Calculated properties

bare TiN(100) vs. a-SiO₂, σ(OH) = 4.1 nm⁻², initial uptake of bis(cyclopentadienyl)ruthenium after the inhibitor ethanol (100 Pa; a full layer wherever it stays), p_precursor = 10 Pa
functional: transition-state theory on rev-vdW-DF2//r²SCAN+rVV10 (no better than guessing on published processes)
remark: this method missed its lab check on sticking probabilities; first steps on ideal surfaces, not a film's selectivity; one patch of a glass that a learned potential made; the slab has a lower form; this approach missed its lab check on selectivity; uptake on TiN(100) may be too low
log₁₀ of the uptake-rate ratio of TiN(100) to SiO₂ at 150 °C: -20.0
log₁₀ of the uptake-rate ratio of TiN(100) to SiO₂ at 250 °C: -17.0
log₁₀ of the uptake-rate ratio of TiN(100) to SiO₂ at 350 °C: -14.9